Compound & Case & Functional & Remark & Bader atomic charge q(Hf) in the electronic ground state [e] & Bader charge of Hf with the core hole (hole charge included) [e] \\
\hline
fluorinated monoclinic HfO2(001), with 7.6 bridging F per nm² & surface Hf atom (bonded to 4 O and 2 F, and to O of the adsorbate; 1.0 Å below the adsorbate-free surface's top heavy atom) beside reacted hexafluoroacetylacetone (enol) (split into C5HF6O2 (on Hf) and H (on O)), coverage 0.95 per nm² & r²SCAN on r²SCAN+rVV10 geometries & one of several forms of this termination; the surface is metastable, as it has a lower form; other products may be lower & 2.69 & 2.85 \\